Simulation summary

[r2SCAN] Sc2CdGa (Immm, no. 71): DOS within ~0.4 eV of EF = 0.652 states/eV per atom
[PBEsol] TaNb2Mo3 (Cmmm, no. 65): K0 = 237 GPa
[AM05+SOC] SnGe2Si2 (Imm2, no. 44): DOS within ~0.2 eV of EF = 0.027 states/eV per atom
[rVV10] Sc3BiSe4Te2 (Cm): lowest optical phonon frequency at Γ (imaginary shown as negative) = 44.59 cm-1